Simulation summary

Task: estimate the r²SCAN+SOC result for tetragonal Ti₂HfSi₂(101) in No. 127 (7.5 Å thick layer).
Answer: DOS near EF (about ±0.2 eV) 0.854 states/eV per atom

Q: What does PBEsol give for the (001) surface of Y3Pt2Ni in P21/m (10.5 Å film)?
A: The DOS near EF (about ±0.2 eV) is 0.723 states/eV per atom.

Q: What does HSE03 give for cubic ZnAuPd₂ in No. 225?
A: The DOS near EF (about ±0.2 eV) is 0.193 states/eV per atom and the Fermi-surface average of vF is 9.549 10⁵ m/s.

Task: estimate the HISS result for rhombohedral Ni₃Ge₂(101̄1) in No. 166 (8.3 Å thick layer).
Answer: DOS near EF (about ±0.2 eV) 0.357 states/eV per atom

Q: What does optB88-vdW give for the (010) surface of TiMoAl2 in Imm2 (6.3 Å film) (remark: doubtful: the average over energy may be far from the value at the Fermi level itself, and can even change the other way)?
A: The DOS near EF (about ±0.2 eV) is 0.767 states/eV per atom.

Q: What does EV93 give for tetragonal PdCo₄Sc₅(110) in No. 123 (8.7 Å thick layer)?
A: The DOS near EF (about ±0.2 eV) is 0.896 states/eV per atom.

Task: estimate the SCAN+rVV10 result for tetragonal Al₂CuNi(110) in No. 123 (6.1 Å thick layer).
Answer: DOS near EF (about ±0.2 eV) 0.408 states/eV per atom

Task: estimate the optB86b-vdW result for tetragonal Co₃Ti₂Y in No. 123.
Answer: DOS near EF (about ±0.2 eV) 0.900 states/eV per atom

Task: estimate the r2SCAN result for orthorhombic W₂VGeSi₅(010) in No. 42 (6.8 Å thick layer).
Answer: DOS near EF (about ±0.2 eV) 0.610 states/eV per atom

Q: What does LDA give for hexagonal InTi₄GeN₂ in No. 187?
A: The DOS near EF (about ±0.2 eV) is 0.548 states/eV per atom.

Task: estimate the LDA (VWN) result for a freestanding sheet of rhombohedral Ta₂BSe₂ in No. 166 (N = 3 layers).
Answer: DOS near EF (about ±0.2 eV) 0.359 states/eV per atom

Task: estimate the PBEsol result for tetragonal NiSe(100) in No. 136 (9.6 Å thick layer).
Answer: DOS near EF (about ±0.2 eV) 0.929 states/eV per atom

Task: estimate the HSE12s result for the (11-20) surface of Sc4Au2CuGa in R-3m (9.4 Å film).
Answer: DOS near EF (about ±0.2 eV) 0.487 states/eV per atom

Task: estimate the v2-sregTM result for the (100) surface of Ca2Cu3O5 in Cmmm (7.7 Å film).
Answer: DOS near EF (about ±0.2 eV) 0.593 states/eV per atom

Task: estimate the r²SCAN+SOC result for monoclinic Al₂PdPt₈(001) in No. 12 (5.9 Å thick layer).
Answer: DOS near EF (about ±0.2 eV) 0.795 states/eV per atom

Q: What does HSE06 give for tetragonal NiZrGe in No. 129?
A: The DOS near EF (about ±0.2 eV) is 0.322 states/eV per atom.